Calculated properties

formula, space group, case, method, remark, result
yttrium aluminum garnet (Y3Al5O12), -, substitutional Pd on the Y site (Pd(Y)), G0W0 from r2SCAN + r2SCAN relaxation energies, less sure for a partly filled d or f shell; an unsure finite-size correction; the carriers may be the host's own; a charge may not be stable; the host's gap may be too narrow; a doubtful quasiparticle; not converged with the cell's size; not checked against measurements, transition level above valence band (-2/-3) 6.70 eV
Ga-Zn-O in the amorphous phase (Ga:Zn at. ratio 1:5), -, "O atom (neighbours Zn at 1.94 Å (which has 4 O), Zn at 1.97 Å (5 O), Zn at 1.99 Å (4 O), Zn at 2.06 Å (4 O)), defect-free, quenched sample 6, 1 eV broadening, energy scale calibrated to ZnO's measured peak", r2SCAN with a full core hole, not checked against measurements; a learned potential made the glass, peak cross-section of the O K-edge absorption (1st of 4 peaks) 1.18 Mb; peak cross-section of the O K-edge absorption (2nd of 4 peaks) 0.80 Mb; peak cross-section of the O K-edge absorption (3rd of 4 peaks) 0.50 Mb; peak cross-section of the O K-edge absorption (4th of 4 peaks) 0.39 Mb
oxidation of the Ge-Ge bond in the Ge(GeH3)2(OH)-GeH3 cluster (a model for germanium) by H2O2 in the presence of NH3 in aqueous medium, -, "3 further explicit waters, etchant at 1 mol/L, its parts already together, multistep oxidation", r2SCAN-D4/SMD//B3LYP-D4, this method missed its lab check; the change with temperature is unreliable; ωB97M-V's barriers for Ge and SiGe are far above those from measured etch rates, "log10 of the Eyring rate per bond in s⁻¹ (80 °C, 1 mol/L of preassociated etchant) 1.6"
CH2C(O)CHCCCH* on Rh(100), -, -, rev-vdW-DF2, -, shortest bond from adsorbate C to surface Rh 2.01 Å; shortest bond from adsorbate O to surface Rh 2.02 Å; longest C-C bond length within the adsorbate 1.48 Å; C-O bond length within the adsorbate 1.32 Å
amorphous InGaZnO4 of low density (5.53 g/cm³), -, "O atom (bonded to 1 In, 1 Ga and 1 Zn; 3.37 Å from the defect) at two interstitial H from a split H2 (charge 0; as one H on metal and a hydroxyl; the metals nearest to either H are Zn at 1.7 Å, Zn at 1.7 Å, Zn at 2.3 Å, Ga at 2.4 Å and Ga at 2.6 Å)", LAK on r2SCAN geometries, such values missed their lab check; a learned potential made the glass, quadrupole coupling C_Q of ¹⁷O 4.34 MHz
AlN, P63mc, "ordered alloy with C on 1 of 8 Al sites, wurtzite structure, neutral Al7CN8 cell of symmetry Cm, in tension along [0001], other stresses relaxed", DFT-r2SCAN, "the cell distorts with no load, and only one orientation of that was followed", "transverse strain (along [-12-10], at 12.8% tensile strain) -1.9 %; transverse strain (along [-12-10], at 13.1% tensile strain) -1.9 %; transverse strain (along [-12-10], at 13.4% tensile strain) -2.0 %; transverse strain (along [-12-10], at 13.8% tensile strain) -2.0 %"
missing oxygen atom with 2 added fluorine atoms near the interface of o-Hf0.5Zr0.5O2(100) on a-Al2O3, -, 0.0 Å into the amorphous Al2O3 from interface 1, DFT-HSE06, one site in one model; a metastable level; includes a wider rearrangement of the stack; this method missed its lab check, transition level above valence band of orthorhombic Hf0.5Zr0.5O2 (+1/0) 1.31 eV
amorphous In-Ga-Zn-O (In:Ga:Zn = 1:3:6), -, "O atom (bonded to 1 In, 1 Ga and 2 Zn; to 1 Ga and 2 Zn without the defect; 3.92 Å from the defect) at interstitial H (charge -1; as H on metal; nearest metals Zn at 1.7 Å, Zn at 1.8 Å, Zn at 1.9 Å, Zn at 2.4 Å and Ga at 3.1 Å)", DFT-r2SCAN, "not checked against measurements; a learned potential made the glass; usually not the lowest form at this charge; includes a lasting rearrangement of the glass; without the cell's charged background, about 0.2 eV higher per unit of positive charge; with the core hole its sign may differ", initial-state O 1s binding-energy shift (relative to its element's mean in the defect-free film) -0.48 eV; initial-state O 1s binding-energy shift (relative to the same atom without the defect) -0.23 eV